Simulation summary

Q: What does r²SCAN give for Ba₂SeO₅ (No. 107)?
A: The density is 5.25 g/cm³, the energy relative to the most stable decomposition products is 28 meV atom⁻¹ and the cohesive energy Ec is 4.67 eV per atom.

Q: What does r²SCAN give for ZrAgIn₂ (No. 123)?
A: The density is 8.57 g/cm³, the energy relative to the most stable decomposition products is -13 meV atom⁻¹, the cohesive energy Ec is 3.65 eV per atom and the Fermi-level density of states is 0.35 per eV per atom.

Q: What does r²SCAN give for ZnNi₄O₆ (No. 63)?
A: The density is 6.55 g/cm³, the energy relative to the most stable decomposition products is 80 meV atom⁻¹, the cohesive energy Ec is 4.53 eV per atom and the Fermi-level density of states is 0.18 per eV per atom.

Task: estimate the r²SCAN result for Hf₆Co₈Be₁₅ (No. 160).
Answer: density 8.51 g/cm³, energy relative to the most stable decomposition products 52 meV atom⁻¹, cohesive energy Ec 4.85 eV per atom and Fermi-level density of states 0.52 per eV per atom

Task: estimate the r2SCAN+U result for Cs₂Mo₃O₁₀ (No. 15).
Answer: density 4.04 g/cm³ and energy relative to the most stable decomposition products -9 meV atom⁻¹

Task: estimate the r²SCAN result for Zr₆FeGa₂ (No. 189).
Answer: density 6.88 g/cm³, energy relative to the most stable decomposition products 40 meV atom⁻¹, cohesive energy Ec 5.29 eV per atom and Fermi-level density of states 0.94 per eV per atom

Q: What does r²SCAN give for TcIr3 (P63/mmc)?
A: The density is 19.82 g/cm³, the energy relative to the most stable decomposition products is 23 meV atom⁻¹, the cohesive energy Ec is 7.06 eV per atom and the Fermi-level density of states is 0.90 per eV per atom.

Task: estimate the optB86b-vdW result for Zr₃Te₂ (No. 139).
Answer: density 7.01 g/cm³, energy relative to the most stable decomposition products 54 meV atom⁻¹ and Fermi-level density of states 0.56 per eV per atom

Task: estimate the r2SCAN+U result for Fe3O4 (Cmcm).
Answer: density 5.56 g/cm³ and energy relative to the most stable decomposition products 91 meV atom⁻¹
In experiments on Fe3O4 (magnetite, Fd-3m), the density is 5100 kg/m³ (293 K).

Q: What does r²SCAN give for Th₄PS₃ (No. 221)?
A: The density is 9.17 g/cm³, the energy relative to the most stable decomposition products is 5 meV atom⁻¹, the cohesive energy Ec is 6.48 eV per atom and the Fermi-level density of states is 0.54 per eV per atom.

Q: What does r²SCAN give for Pr₂C₂Te (No. 15)?
A: The density is 6.22 g/cm³, the energy relative to the most stable decomposition products is -63 meV atom⁻¹ and the Fermi-level density of states is 0.24 per eV per atom.

Q: What does r²SCAN give for LiY₂GaO (No. 123)?
A: The density is 5.00 g/cm³, the energy relative to the most stable decomposition products is -21 meV atom⁻¹, the cohesive energy Ec is 4.73 eV per atom and the Fermi-level density of states is 0.18 per eV per atom.

Task: estimate the r²SCAN result for Ni (Fm-3m) (no spin).
Answer: density 9.38 g/cm³, cohesive energy Ec 4.53 eV per atom and Fermi-level density of states 3.422 per eV per atom
When Ni (Fm-3m) is measured, the cohesive energy is 429 kJ/mol (heat of atomisation). When Ni (cubic, Fm-3m) is measured, the density is 8.9 g/cm³ (293 K).

Q: What does r²SCAN give for CoNiGa₂ (No. 123)?
A: The density is 9.02 g/cm³, the energy relative to the most stable decomposition products is 35 meV atom⁻¹, the cohesive energy Ec is 4.04 eV per atom and the Fermi-level density of states is 0.35 per eV per atom.

Q: What does r²SCAN give for TiV₂ (No. 139)?
A: The density is 5.38 g/cm³, the energy relative to the most stable decomposition products is -17 meV atom⁻¹, the cohesive energy Ec is 4.69 eV per atom and the Fermi-level density of states is 1.02 per eV per atom.

Task: estimate the r2SCAN+U result for knebelite (MnFeSiO₄).
Answer: density 4.23 g/cm³ and energy relative to the most stable decomposition products -5 meV atom⁻¹
In the lab, it shows a density of 4.249 g/cm³ (olivine, 298 K, X-ray diffraction).

Task: estimate the r²SCAN result for Sc₆Ni₂Si (No. 71).
Answer: density 3.97 g/cm³, energy relative to the most stable decomposition products 39 meV atom⁻¹, cohesive energy Ec 4.66 eV per atom and Fermi-level density of states 0.68 per eV per atom

Task: estimate the r²SCAN result for BaYTl₂ (No. 123).
Answer: density 8.14 g/cm³, energy relative to the most stable decomposition products 18 meV atom⁻¹ and Fermi-level density of states 0.63 per eV per atom

Task: estimate the r2SCAN+D4 result for C4H6O3N2 (P212121).
Answer: density 1.60 g/cm³ and energy relative to the most stable decomposition products 399 meV atom⁻¹

Q: What does r²SCAN give for NiRh₂Se₄ (No. 12)?
A: The density is 7.48 g/cm³, the energy relative to the most stable decomposition products is 49 meV atom⁻¹, the cohesive energy Ec is 4.10 eV per atom and the Fermi-level density of states is 0.31 per eV per atom.

Q: What does r²SCAN give for CuZn2GaS4 (I-42m)?
A: The density is 4.27 g/cm³, the energy relative to the most stable decomposition products is 3 meV atom⁻¹ and the cohesive energy Ec is 3.53 eV per atom.

Task: estimate the r²SCAN result for CaC2-type barium dioxide.
Answer: density 5.65 g/cm³, energy relative to the most stable decomposition products -208 meV atom⁻¹ and cohesive energy Ec 4.66 eV per atom
In the lab, it shows a density of 5.43 g/cm³ (tetragonal).

Task: estimate the r²SCAN result for ordered CaSe₀.₈S₀.₂ (No. 71).
Answer: density 3.57 g/cm³, energy relative to the most stable decomposition products 6 meV atom⁻¹ and cohesive energy Ec 4.69 eV per atom

Q: What does r²SCAN give for CuAsTe (No. 62)?
A: The density is 5.96 g/cm³, the energy relative to the most stable decomposition products is -5 meV atom⁻¹, the cohesive energy Ec is 3.08 eV per atom and the Fermi-level density of states is 0.18 per eV per atom.

Q: What does r2SCAN+U give for Li₂Mn(CO₃)(PO₄) (No. 2)?
A: The density is 2.85 g/cm³ and the energy relative to the most stable decomposition products is 16 meV atom⁻¹.

Q: What does r²SCAN give for CdCr₂Se₃S (No. 44)?
A: The density is 5.30 g/cm³, the energy relative to the most stable decomposition products is 8 meV atom⁻¹ and the cohesive energy Ec is 3.53 eV per atom.

Q: What does r²SCAN give for Mn₁₁Pd₂₁ (No. 123)?
A: The density is 9.92 g/cm³, the energy relative to the most stable decomposition products is 22 meV atom⁻¹, the cohesive energy Ec is 4.24 eV per atom and the Fermi-level density of states is 0.45 per eV per atom.

Q: What does r²SCAN give for Mn₂VGe (No. 225)?
A: The density is 6.98 g/cm³, the energy relative to the most stable decomposition products is 0 meV atom⁻¹, the cohesive energy Ec is 4.00 eV per atom and the Fermi-level density of states is 0.25 per eV per atom.

Task: estimate the r2SCAN+U result for LiFeMoO4Cl (P21/m).
Answer: density 3.47 g/cm³ and energy relative to the most stable decomposition products 0 meV atom⁻¹

Task: estimate the r²SCAN result for YMn₄B₄ (No. 13).
Answer: density 5.90 g/cm³, energy relative to the most stable decomposition products 78 meV atom⁻¹, cohesive energy Ec 5.02 eV per atom and Fermi-level density of states 0.33 per eV per atom

Q: What does r²SCAN give for Li₂ZnSnS₄ (No. 7)?
A: The density is 3.16 g/cm³, the energy relative to the most stable decomposition products is -18 meV atom⁻¹ and the cohesive energy Ec is 3.52 eV per atom.
When Li2ZnSnS4 (phase not stated) is measured, the density is 3.173 g/cm³ (calculated from X-ray cell).

Task: estimate the r2SCAN+U result for phenakite-type dilithium molybdate.
Answer: density 3.07 g/cm³ and energy relative to the most stable decomposition products -58 meV atom⁻¹
Experimentally, it has a density of 3.03 g/cm³ (single crystal).